DFT results

1. MgGeAs2 in I-42d: first-order quasi-harmonic phonons in HSE06 (with r2SCAN's k-mesh correction) HSE06 maximum directional coefficient of thermal expansion at room temperature 7.2 ×10⁻⁶ K⁻¹